DFT results

ωB97X-D3(BJ) predicts that the gas-phase reaction Ni(dmap)2 + CH$_{3}$ → Ni(CH$_{3}$N(CH$_{3}$)CHCH(CH$_{3}$)O)(dmap) + CH$_{4}$ (dmap: 1-dimethylamino-2-propoxide) has an entropy change from separated reactants to the transition state on the doublet potential energy surface at 298 K and 1 bar of -130.1 J/(mol K) and a zero-point energy correction to the activation enthalpy from separated reactants (doublet pathway) of -3.4 kJ mol⁻¹.
HSE06 on r2SCAN+rVV10 geometries gives a 6-layer stack of BN in Ab Bc Ab Ca Bc Ca stacking (sites lettered from the bottom, anions in capitals) (remark: not checked against measurements) a layer-resolved VBM weight (layer 6, numbered bottom to top) of 16 %, an E$_{CBM}$(M) − E$_{vac}$ (top side) of -1.138 eV, a wavefunction weight on layer 1 from the bottom at the conduction band edge E$_{c}$ of 6 %, a wavefunction weight on layer 2 from the bottom at the conduction band edge E$_{c}$ of 41 %, a wavefunction weight on layer 3 from the bottom at the conduction band edge E$_{c}$ of 31 % and a wavefunction weight on layer 4 from the bottom at the conduction band edge E$_{c}$ of 16 %.
DFT (r2SCAN) predicts that an O vacancy with added H near the interface of amorphous Al$_{2}$O$_{3}$ on β-Ga$_{2}$O$_{3}$($\bar{2}$01) (6.0 Å into the β-Ga2O3 from interface 1) (remark: one site in one model; a metastable level in HSE06; the passivant doesn't stay bonded at the defect; the same calculation in HSE06 missed its lab check) has a defect transition energy (+2/+1) measured upward from the top of the β-Ga$_{2}$O$_{3}$ valence band of 0.47 eV.
PBE0-D3(BJ)/SMD//B3LYP-D4 gives the hydrolytic cleavage of Si-O in SiH$_{3}$-OH facilitated by H$_{3}$PO$_{4}$, in water (3 further explicit waters, etchant at 1 mol/L, associative path) (remark: this method missed its lab check; in ωB97M-V/SMD it lies below a neighboring minimum, so is no barrier from that side) an activation free energy ΔG‡ from the isolated reactants to TS1 at 25 °C (H transfer with formation of the Si-O bond) of 46.1 kJ mol⁻¹ and a ΔG$_{TS2}$ (Si-O breaking + H transfer, T = 25 °C, relative to the free reactants) of 46.3 kJ mol⁻¹.
LDA on r2SCAN+rVV10 geometries predicts that a shorted capacitor of wurtzite ZnO (0001) between Zr(0001) electrodes (8 cation planes thick, hcp Zr strained to fit the film, single domain) (remark: the same calculation in HSE06 missed its lab check; an interface reacted; sensitive to the k-mesh; a band edge is near the Fermi level in r2SCAN+rVV10, so carriers may spill into the film) has an electron Schottky barrier height with polarization pointing away from the interface of -0.42 eV, an n-type Schottky barrier with polarisation pointing towards the interface of -0.45 eV, a hole barrier Φ$_{h}$ at the interface with negative bound polarization charge of 1.18 eV and a φ$_{Bp}$ at the interface where P points from the film into the electrode of 1.20 eV.
DFT (r2SCAN) gives an O atom (bonded to 3 In and 1 Zn; 3.05 Å from the defect) at an O vacancy with one H 3.8 Å away (charge -1; as H on metal; the missing O was bonded to 3 In and 1 Zn; the metals nearest to the vacant site are Zn at 1.8 Å, In at 1.8 Å, In at 2.2 Å, Zn at 2.9 Å and In at 3.2 Å) in amorphous In-Zn oxide (In:Zn = 2:1) (remark: not checked against measurements; a learned potential made the glass; it may ionize in a larger cell; metals trap two of the electrons, and in HSE06 such forms are almost never as stable as charge +1; without the cell's charged background, about 0.2 eV higher per unit of positive charge; with the core hole its sign may differ) a ΔE$_{B}$(O 1s, initial state) with respect to the pristine-film O average of -0.13 eV and an initial-state O 1s core-level binding energy shift relative to the same atom in the defect-free structure of 0.25 eV.
HISS + transition-state theory with r2SCAN prefactors predicts that an interstitial O2 molecule in amorphous In-Ga oxide (In:Ga = 1:1) (mean over sites beside voids) (remark: a learned potential made the glass; not checked against measurements; only 4 of 8 sites gave a value; it may sooner change its charge at most sites; a lower hop is often missed; one hop doesn't show how mobile it is) has a log₁₀(k/s⁻¹) of the lowest-barrier O$_{2}$ migration hop at 100 °C, q = 0 of -25.6, a log₁₀(k/s⁻¹) of the lowest-barrier O$_{2}$ migration hop at 250 °C, q = 0 of -14.8 and a log₁₀(k/s⁻¹) of the lowest-barrier O$_{2}$ migration hop at 400 °C, q = 0 of -8.7.
HSE06-D3(BJ)//r2SCAN+rVV10 gives the reaction O-GaEt2* + H2O2 → O-GaEt(OEt)* + H2O (oxidant's insertion; following O-H* + GaEt3 → O-GaEt2* + C2H6; the grafted Ga is bonded to one O and one OH of the surface) on α-cristobalite SiO$_{2}$(101) surface with 4.9 single silanol groups/nm² (1.63 nm² cell) (remark: not checked against measurements; a higher saddle may lie on the way; the saddle covers only a later part of the step) a forward activation energy E$_{a}$ (from the initial state) of 0.79 eV, an E(TS) − E(separated reactants) of -3.66 eV and an overall activation energy (maximum energy increase from any state to any later state, including desorption) of 0.85 eV.